Fe4Co3Ni (Cmmm), -1.5% uniaxial strain along [010] | SevenNet-0 (machine-learned potential) (remark: doubtful: it relaxed to a cell whose proportions differ from the given one's by over 8%) | cell volume per atom 11.5 A^3/atom